Simulation summary

Task: estimate the DFT-PBE result for CoCuAl₂ (100) (space group #31) (8.3-Å-thick slab).
Answer: WF 4.57 eV

Q: What does DFT (LDA) give for L12 Ni₃Fe (111) (4.0-Å-thick slab)?
A: The WF is 5.04 eV.

Task: estimate the DFT (LDA) result for the (11-20) surface of WSiC2 (space group P3m1) (7.7 Å film).
Answer: WF 4.78 eV

Q: What does optB86b-vdW give for AlZr (112̄0) (space group #187) (10.8-Å-thick slab)?
A: The WF is 3.36 eV.

Task: estimate the DFT (r2SCAN) result for NiZnAs₂Te₂ (100) (space group #31) (6.5-Å-thick slab).
Answer: WF 4.57 eV

Q: What does DFT-PBE give for the (010) surface of PdNiSi2 (space group Pmc21) (11.9 Å film)?
A: The WF is 4.29 eV.

Task: estimate the DFT-PBEsol result for a (0001)-oriented film of vanadium disilicide (VSi₂) (ca. 10 Å thick).
Answer: WF 4.19 eV

Q: What does DFT (r2SCAN) give for a nanosheet of HfVS₄ (space group #12) (1-layer-thick film)?
A: The WF is 6.13 eV.

Q: What does DFT-PBEsol give for the (100) surface of epsilon-HfH2 (space group I4/mmm) (8.7 Å film)?
A: The WF is 3.21 eV.

Q: What does PW91 give for PtNiGe₂ (010) (space group #31) (11.2-Å-thick slab)?
A: The WF is 4.69 eV.

Task: estimate the DFT-PBE result for VMoH (010) (space group #8) (6.3-Å-thick slab).
Answer: WF 4.01 eV

Q: What does DFT-PBE give for MoPt₂ (001) (space group #71) (16.7-Å-thick slab)?
A: The WF is 5.40 eV.

Task: estimate the r²SCAN+rVV10 result for Nb₂CN (010) (space group #59) (6.6-Å-thick slab).
Answer: WF 3.29 eV

Task: estimate the DFT (r2SCAN) result for WMoGeSi₃ (010) (space group #38) (6.9-Å-thick slab).
Answer: WF 4.28 eV

Task: estimate the DFT-PBEsol result for AlCu (112̄0) (space group #187) (4.1-Å-thick slab).
Answer: WF 4.37 eV

Q: What does PW91 give for RuAuGe₂ (100) (space group #31) (3.7-Å-thick slab)?
A: The WF is 4.46 eV.